Calculated properties

PBEsol gives the Ti-Fe-Ir-Rh compound Ti4Fe2IrRh in P4/mmm a volume per atom of 13.6 A^3/atom. PBEsol+SOC predicts that Y3Si2C2 in I4/mmm has a density of states within about 0.2 eV of the Fermi energy of 0.584 states/eV per atom.